First-principles data

| compound | space group | system | functional | density of states within about 0.4 eV of the Fermi level [states/eV per atom] |
|---|---|---|---|---|
| Ga2NiRuLa | #129 | neutral Ru antisite on the Ga site (Ru_Ga) (5-fold site), 30-atom cell | optB88-vdW | 0.733 |
| CoW5Ta6 | #71 | - | hybrid DFT (HSE06) | 0.469 |
| Ti3ZrN | #221 | neutral Ti vacancy (V_Ti), 40-atom cell | DFT (r2SCAN) | 0.965 |
| GaAl5IrCa | #99 | - | SCAN+rVV10 | 0.327 |